Calculated properties

Q: What does GW (G₀W₀@PBE) give for aluminum phosphide (AlP) (F-43m) (cell parameters taken from AlAs)?
A: The calculated smallest direct gap is 3.203 eV.
In the lab, unstrained AlP (F-43m) shows a smallest direct gap of 3.56 eV (300 K).

Task: estimate the TPSS result for calcium fluoride (CaF2) (Fm-3m) ((001) plane strained biaxially by -1.5%, remaining dimensions unchanged).
Answer: calculated smallest direct gap 8.361 eV
As measured, unstrained CaF2 (fluorite, Fm-3m) has a smallest direct gap of 11.7 eV (single crystal, Γ15-Γ1 interband transition, above exciton peak, reflection spectra).

Task: estimate the GW (G₀W₀@PBE) result for 2H-SnS2 (P-3m1) (+2% biaxial strain in the (0001) plane, other dimensions held).
Answer: calculated smallest direct gap 2.001 eV
When unstrained SnS2 (CdI2 type (C6), P-3m1) is measured, the smallest direct gap is 2.88 eV (direct transition, optical absorption).

Q: What does r²SCAN+D3(BJ) give for CsCl-type cesium bromide (Pm-3m) (at 4 gigapascals)?
A: The calculated smallest direct gap is 5.120 eV.
Measurements on CsBr (CsCl type, Pm-3m) at ambient pressure find a band gap of 7.3 eV (mostly low-temperature values).

Task: estimate the PBEsol result for the gallium aluminum arsenide GaAl2As3 (I-4m2).
Answer: calculated smallest direct gap 1.209 eV

Q: What does PBE give for GaSrSiH (P3m1) ((0001) plane strained biaxially by +3.6%, remaining dimensions unchanged)?
A: The calculated smallest direct gap is 0.569 eV.

Task: estimate the PBE+D3(BJ) result for ordered ZnS0.5Te0.5 (R3m) ((0001) plane strained biaxially by +2.25%, remaining dimensions unchanged).
Answer: calculated smallest direct gap 0.376 eV

Q: What does WC give for AlBPSb (P3m1) (cell parameters taken from GaBPSb)?
A: The calculated smallest direct gap is 1.094 eV.

Q: What does r²SCAN+rVV10 give for gallium arsenide (GaAs) (at 4 gigapascals)?
A: The calculated smallest direct gap is 1.389 eV.
In experiments on GaAs (sphalerite, F-43m) at ambient pressure, the band gap is 1.43 eV (at Γ).

Q: What does PBE give for titanium orthosilicate (TiSiO4) (Cmmm)?
A: The calculated smallest direct gap is 1.029 eV.

Q: What does PBE give for β-silicon carbide (-1% axial strain in the [001] direction)?
A: The calculated smallest direct gap is 4.515 eV.
In experiments on unstrained SiC (3C, F-43m), the smallest direct gap is 6.0 eV (298 K).

Task: estimate the vdW-DF result for AlB3N4 (P-43m).
Answer: calculated smallest direct gap 3.997 eV